DFT results

amorphous oxide with a metal composition of In:Ga:Zn = 1:1:2, Zn atom (neighbours O at 1.93, 1.94, 1.94 and 2.33 Å; nearest metal Ga at 2.82 Å; 2.37 Å from the defect) at an O vacancy (charge +2; the missing O was bonded to 2 Ga and 1 Zn; nearest metals Ga at 2.1 Å, Zn at 2.4 Å, Zn at 3.1 Å, Ga at 3.2 Å and Zn at 3.5 Å)
functional: r2SCAN ΔSCF
remark: not checked against measurements; a learned potential made the glass; without the cell's charged background, about 0.2 eV higher per unit of positive charge
Zn 2p chemical shift in binding energy, referenced to the average of all Zn sites in the defect-free film: 0.53 eV

low-density a-InGaZnO4 model with ρ = 4.75 g·cm⁻³, nearest metal to an H on metal at interstitial H (charge -1)
functional: r2SCAN ΔSCF
remark: not checked against measurements; a learned potential made the glass; without the cell's charged background, about 0.2 eV higher per unit of positive charge; most sites include a lasting rearrangement of the glass; most sites probably have a lower form
Zn 2p XPS binding-energy shift from the element's average in the defect-free film (mean over 7 Zn-occupied sites): -0.21 eV
Zn 2p XPS binding-energy shift from the element's average in the defect-free film (lowest of 7 sites occupied by Zn): -0.62 eV
highest zinc 2p binding-energy shift among the 7 sites occupied by zinc, with that element's mean in the defect-free film taken as zero: 0.69 eV

non-crystalline In-Zn oxide of metal composition In:Zn = 1:3, Zn atom (neighbours O at 1.94, 1.96 and 2.10 Å; H at 1.57 Å; nearest metal Zn at 2.82 Å; 1.57 Å from the defect) at an O vacancy holding one H (charge -1; as H on metal; the missing O was bonded to 1 In and 3 Zn; nearest metals In at 1.4 Å, Zn at 1.8 Å, Zn at 2.1 Å, Zn at 2.7 Å and Zn at 3.3 Å)
functional: HSE06 ΔSCF on r2SCAN geometries
remark: not checked against measurements; a learned potential made the glass; it may ionize in a larger cell; metals trap two of the electrons, and in HSE06 such forms are almost never as stable as charge +1; without the cell's charged background, about 0.2 eV higher per unit of positive charge
Zn 2p chemical shift in binding energy, referenced to the average of all Zn sites in the defect-free film: -0.09 eV

amorphous oxide with a metal composition of In:Ga:Zn = 2:2:1, Zn atom (neighbours O at 1.89, 1.93, 1.95 and 2.08 Å; nearest metal Zn at 3.10 Å; 2.47 Å from the defect) at interstitial H (charge +1; as a hydroxyl; nearest metals Zn at 2.5 Å, Zn at 2.6 Å, Ga at 2.7 Å, In at 2.7 Å and In at 2.9 Å)
functional: r2SCAN ΔSCF
remark: not checked against measurements; a learned potential made the glass; without the cell's charged background, about 0.2 eV higher per unit of positive charge
Zn 2p chemical shift in binding energy, referenced to the average of all Zn sites in the defect-free film: -0.27 eV

bilayer of a-SiO2 on top of a-InGaZnO4, Zn atom (bonded to 4 O at 1.92 to 2.07 Å; 2.4 Å from the defect's centre; 6.1 Å into the amorphous InGaZnO4 from the interface) at an O vacancy with added H (charge +3; 6.3 Å into the amorphous InGaZnO4 from the interface) in a stack
functional: PBEsol ΔSCF on HSE06 geometries
remark: atoms' shifts narrowly missed their lab check; one small model of the interface; includes a wider rearrangement of the stack; atoms move off their sites; the passivant doesn't stay bonded at the defect
XPS binding-energy shift of Zn 2p from the same atom's defect-free value: 0.98 eV
initial-state Zn 2p binding energy shift relative to the same atom in the defect-free structure: 1.09 eV
screening part of the defect-induced Zn 2p core-level shift (same atom, with vs. without the defect): -0.11 eV

amorphous oxide with a metal composition of In:Ga:Zn = 4:2:3, Zn atom (neighbours O at 1.95, 1.96, 1.97 and 2.07 Å; nearest metal Zn at 2.93 Å; 2.36 Å from the defect) at an O vacancy (charge +2; the missing O was bonded to 2 In and 2 Zn; nearest metals In at 2.2 Å, Zn at 2.3 Å, Zn at 2.4 Å, In at 2.5 Å and In at 3.4 Å)
functional: LAK ΔSCF on r2SCAN geometries
remark: not checked against measurements; a learned potential made the glass; without the cell's charged background, about 0.2 eV higher per unit of positive charge
Zn 2p chemical shift in binding energy, referenced to the average of all Zn sites in the defect-free film: 0.35 eV

amorphous oxide with a metal composition of In:Ga:Zn = 1:1:4, Zn atom (neighbours O at 1.91, 1.94 and 1.97 Å; H at 1.67 Å; nearest metal Zn at 2.82 Å; 1.67 Å from the defect) at an O vacancy holding two H (charge +2; as one H on metal and a hydroxyl; the missing O was bonded to 1 In and 3 Zn; nearest metals Zn at 1.9 Å, Zn at 2.0 Å, Zn at 2.4 Å, In at 2.6 Å and Ga at 3.1 Å)
functional: LAK ΔSCF on r2SCAN geometries
remark: not checked against measurements; a learned potential made the glass; without the cell's charged background, about 0.2 eV higher per unit of positive charge
Zn 2p chemical shift in binding energy, referenced to the average of all Zn sites in the defect-free film: 0.13 eV

non-crystalline Ga-Zn oxide of metal composition Ga:Zn = 1:5, Zn atom (neighbours O at 1.88, 1.99 and 2.03 Å; H at 1.63 Å; nearest metal Zn at 2.65 Å; 1.63 Å from the defect) at an O vacancy holding one H (charge +1; as H on metal; the missing O was bonded to 4 Zn; nearest metals Zn at 1.7 Å, Zn at 2.1 Å, Zn at 2.7 Å, Zn at 2.7 Å and Ga at 3.2 Å)
functional: LAK ΔSCF on r2SCAN geometries
remark: not checked against measurements; a learned potential made the glass; without the cell's charged background, about 0.2 eV higher per unit of positive charge
Zn 2p chemical shift in binding energy, referenced to the average of all Zn sites in the defect-free film: 0.10 eV

amorphous oxide with a metal composition of In:Ga:Zn = 4:1:1, Zn atom (neighbours O at 1.89, 2.06, 2.10, 2.16 and 2.18 Å; nearest metal In at 2.96 Å), pristine, quenched model 3
functional: LAK ΔSCF on r2SCAN geometries
remark: not checked against measurements; a learned potential made the glass
Zn 2p chemical shift in binding energy, referenced to the average of all Zn sites in the defect-free film: -0.20 eV

non-crystalline In-Zn oxide of metal composition In:Zn = 1:5, Zn atom (neighbours O at 1.98, 2.01 and 2.02 Å; H at 1.69 Å; nearest metal Zn at 2.79 Å; 1.68 Å from the defect) at an O vacancy holding one H (charge -1; as H on metal; the missing O was bonded to 4 Zn; nearest metals Zn at 1.8 Å, Zn at 1.9 Å, Zn at 2.1 Å, Zn at 2.7 Å and Zn at 3.1 Å)
functional: r2SCAN ΔSCF
remark: not checked against measurements; a learned potential made the glass; it may ionize in a larger cell; metals trap two of the electrons, and in HSE06 such forms are almost never as stable as charge +1; without the cell's charged background, about 0.2 eV higher per unit of positive charge
Zn 2p chemical shift in binding energy, referenced to the average of all Zn sites in the defect-free film: 0.65 eV

non-crystalline Ga-Zn oxide of metal composition Ga:Zn = 5:1, Zn atom (neighbours O at 2.01, 2.01 and 2.15 Å; H at 1.68 Å; nearest metal Ga at 3.06 Å; 1.68 Å from the defect) at interstitial H (charge -1; as H on metal; nearest metals Zn at 1.7 Å, Ga at 1.7 Å, Zn at 3.1 Å, Ga at 3.2 Å and Zn at 3.2 Å)
functional: r2SCAN ΔSCF
remark: not checked against measurements; a learned potential made the glass; usually not the lowest form at this charge; includes a lasting rearrangement of the glass; without the cell's charged background, about 0.2 eV higher per unit of positive charge
Zn 2p chemical shift in binding energy, referenced to the average of all Zn sites in the defect-free film: 0.58 eV

wurtzite ZnO (space group P63mc), pair made of H at an interstitial site and a N-on-O substitution, charge 0, atom: Zn with 3 O at 1.98 to 1.99 Å and 1 N at 2.02 Å, 2.0 Å from the defect
functional: r2SCAN ΔSCF
remark: such values missed their lab check, which had only other elements
Zn 2p core-level binding energy shift from the defect-free crystal: 0.24 eV
Zn 2p initial-state CLS vs. defect-free bulk: 0.25 eV
core-hole screening component of the zinc 2p XPS chemical shift vs. the defect-free crystal: -0.01 eV